PET-OMat-S (machine-learned potential) run on Co4Ni in Immm, +0.8% biaxial strain in the (100) plane finished: strain-induced change in total energy = 1.663 meV atom⁻¹, average in-plane normal stress (+ tensile, − compressive) = 3.041 GPa
DFT-r2SCAN run on orthorhombic ordered ReSTe0.5Se0.5 in Imm2, no. 44 finished: electronic density of states near the Fermi level (within about 0.4 eV) = 0.140 states/eV per atom
DFT-PBEsol run on tetragonal LaNi2B2C in I4/mmm, no. 139, cell parameters taken from UNi2B2C finished: electronic density of states near the Fermi level (within about 0.4 eV) = 0.441 states/eV per atom, ω_max(Γ) of the simulation cell = 1212 cm^-1
RPA@r2SCAN run on MgAu2Al in Fm-3m finished: E_form = -0.46 eV atom⁻¹
DFT-r2SCAN run on tetragonal RhPdNi2Ge2 in P4mm, no. 99, +1.5% [100] uniaxial strain finished: cell volume per atom = 13.2 Å3/atom
PET-OMat-S (machine-learned potential) run on cubic La3Cu4In4 in I-43m, no. 217 finished: E_form = -0.29 eV atom⁻¹
DFT-r2SCAN run on Ti3V3MoCo in Fmm2 finished: cell volume per atom = 14.3 Å3/atom
DFT-r2SCAN run on ilmenite-type ZnGeO3 in R-3, no. 148, under biaxial strain of -0.75% in the (11-20) plane finished: cell volume per atom = 9.8 Å3/atom